DFT results

[RPBE//r2SCAN+rVV10] bulk solid InF3 (R-3c), etch reaction InF3(s) + en(g) → InF3(en)(g) (en = ethylenediamine) (remark: only r2SCAN+rVV10 has a lab check's verdict): ΔE_rxn per atom removed (overall reaction) = 0.39 eV
[ωB97M-V//r2SCAN+rVV10] six-coordinate site of α-AlF3(01-12), reaction Al* + 3 F* + SiBr4(g) → Al vacancy + AlF2Br(g) + SiFBr3(g) at a top Al atom (originally bonded to 6 F), 1.92 nm² surface cell (remark: r2SCAN+rVV10 missed its lab check on which materials etch): ΔE_rxn per atom removed (overall reaction) = 5.20 eV
[ωB97M-V//r2SCAN+rVV10] fluorinated monoclinic HfO2(-111), with 18.3 F per nm², reaction Hf* + 4 F* + 2 Hhfac(g) → Hf vacancy + HfF2(hfac)2(g) + 2 HF(g) at a top Hf atom (originally bonded to 6 F; already out on the surface, 6.3 Å from its lattice site), in a rebuilt form of the surface, 1.31 nm² cell (remark: r2SCAN+rVV10 missed its lab check on which materials etch; the surface has many rebuilt forms, and lower ones may exist; the surface is metastable, as it has a lower form): ΔE_rxn per atom removed (overall reaction) = 1.95 eV
[RPBE//r2SCAN+rVV10] GaF3(01-12) + 1 GaF3 unit, reaction Ga* + 3 F* + CH3OH(g) → GaF2(OCH3)(g) + HF(g) at the added Ga atom (originally bonded to 6 F), 2.01 nm² surface cell (remark: r2SCAN+rVV10 missed its lab check on which materials etch): ΔE_rxn per atom removed (overall reaction) = 1.20 eV
[HSE06-D3(BJ)//r2SCAN+rVV10] (10-14) surface of MnCl2, reaction Mn* + 2 Cl* + 2 C2H6(g) → Mn vacancy + Mn(C2H5)2(g) + 2 HCl(g) at a top Mn atom (originally bonded to 5 Cl), 1.58 nm² surface cell (remark: r2SCAN+rVV10 missed its lab check on which materials etch): ΔE_rxn per atom removed (overall reaction) = 7.65 eV
[rev-vdW-DF2//r2SCAN+rVV10] (100) surface of LiF, reaction Li* + F* + N2H4(g) → Li vacancy + LiF(N2H4)(g) at a top Li atom (originally bonded to 5 F), 1.18 nm² surface cell (remark: not checked against measurements): ΔE_rxn per atom removed (overall reaction) = 2.80 eV
[HSE06-D3(BJ)//r2SCAN+rVV10] (10-10) surface of LaCl3, reaction La* + 3 Cl* + en(g) → La vacancy + LaCl3(en)(g) (en = ethylenediamine) at a top La atom (originally bonded to 8 Cl), 1.96 nm² surface cell (remark: not checked against measurements): ΔE_rxn per atom removed (overall reaction) = 2.98 eV
[HSE06-D3(BJ)//r2SCAN+rVV10] (111) surface of BaF2, reaction Ba* + 2 F* + pyridine(g) → Ba vacancy + BaF2(py)(g) (py = pyridine) at a top Ba atom (originally bonded to 7 F), 1.48 nm² surface cell (remark: not checked against measurements): ΔE_rxn per atom removed (overall reaction) = 5.12 eV
[r2SCAN+rVV10] bare MgO(100) surface, reaction Mg* + 2 iPrOH(g) → Mg vacancy holding 2 H + Mg(OiPr)2(g) at a top Mg atom (originally bonded to 5 O), 1.41 nm² surface cell (remark: this method missed its lab check on which materials etch): ΔE_rxn per atom removed (overall reaction) = 2.81 eV
[HSE06-D3(BJ)//r2SCAN+rVV10] glassy HfOF2, reaction Hf* + 4 F* + 4 SiBr4(g) → Hf vacancy + HfBr4(g) + 4 SiFBr3(g) at a top Hf atom (originally bonded to 6 F), 1.39 nm² surface cell (remark: r2SCAN+rVV10 missed its lab check on which materials etch; one site of one small amorphous model): ΔE_rxn per atom removed (overall reaction) = 1.34 eV
[ωB97M-V//r2SCAN+rVV10] β-phase PbF2(111), reaction Pb* + 2 F* + 2 HBr(g) → Pb vacancy + PbBr2(g) + 2 HF(g) at a top Pb atom (originally bonded to 7 F), 1.35 nm² surface cell (remark: r2SCAN+rVV10 missed its lab check on which materials etch; may include a rearrangement of the surface; the vacancy's form may be peculiar to r2SCAN+rVV10): ΔE_rxn per atom removed (overall reaction) = 1.69 eV
[r2SCAN+rVV10] fluorine-passivated α-Al2O3(0001) with 10.2 fluorine atoms per nm², reaction Al* + 3 F* + en(g) → Al vacancy + AlF3(en)(g) (en = ethylenediamine) at a top Al atom (originally bonded to 3 F and 3 O), after surface restructuring, in a cell of 1.37 nm² (remark: not checked against measurements; the surface has many rebuilt forms, and lower ones may exist): ΔE_rxn per atom removed (overall reaction) = 2.61 eV